First-principles data

We ran PBEsol on ordered GeTe$_{0.5}$Se$_{0.5}$ [R3m, #160] and found that its single-crystal elastic constant C33 is 57.43 GPa, its single-crystal elastic constant C44 is 39.11 GPa, its ν (Hill average) is 0.220, its polycrystalline longitudinal sound velocity is 3.850 km s⁻¹, its transverse sound velocity v$_{t}$ of the polycrystalline aggregate is 2.307 km s⁻¹ and its θ$_{D}$ from elastic constants is 263.5 K. We ran HSE06 on the (11-20) surface of InAl2AsSb2 [P3m1] (6.6 Å film) and found that its ionization energy is 5.35 eV. We ran PBE+D3 on a (010)-oriented ordered Si$_{1.5}$Ge$_{0.5}$C surface [Cc, #9] (5.1 Å thin film) (remark: doubtful: it includes the strain energy of another functional's geometry) and found that its surface energy σ is 1.58 J m-2. We ran PBEsol on ordered Cs$_{0.5}$Rb$_{0.5}$CdBr$_{3}$ [Fm$\bar{3}$m, #225] and found that its atomic volume is 32.8 Å³ per atom. When CuPt-ordered In$_{0.5}$Ga$_{0.5}$Sb [R3m, #160] is calculated with PW91 (remark: doubtful: it includes the strain energy of another functional's geometry), the formation energy per atom is -0.14 eV/atom. We ran PBEsol on Rh-site Fe (Fe$_{\mathrm{Rh}}$) in shandite Sn$_{2}$Rh$_{3}$S$_{2}$ [R$\bar{3}$m, #166] (8.33% Fe doping) (remark: doubtful) and found that its near-Fermi-level density of states (DOS, window half-width ≈ 0.4 eV) is 0.449 states/eV per atom. When a (110)-oriented B2 AuMg surface (4.6 Å thin film) is calculated with PBEsol, the surface energy σ is 0.96 J m-2. When a neutral Ta vacancy defect (Vac$_{\mathrm{Ta}}$) in Ta$_{2}$ZrC$_{3}$ [P$\bar{3}$m1, #164] (24-site supercell, all Δμ = 0 relative to the elemental phases) is calculated with LDA (remark: doubtful: it includes the strain energy of another functional's geometry), the E$_{form}$ is 6.54 eV. We ran PBEsol on the (11-20) surface of LaAlH6 [R-3m] (12.9 Å film) and found that its computed smallest valence-to-conduction band gap at the same k-point is 2.610 eV. We ran PBEsol on a (100)-oriented Hf$_{2}$CSi surface [Pmn2$_{1}$, #31] (9.6 Å thin film) and found that its mean nearest-neighbor separation is 2.267 Å, its film thickness (nucleus to nucleus) is 9.055 Å and its minimum interatomic distance is 2.063 Å. When Mo substituting for W in tetragonal WSi2 [I4/mmm] (under -1.2% of biaxial strain in the (001) plane, 1 in 9) is calculated with PBEsol, the substitution energy is -0.49 eV. When a (010)-oriented NiFe$_{5}$ surface [Cmmm, #65] (3.9 Å thin film) is calculated with EAM (force field), the surface energy σ is 1.49 J m-2.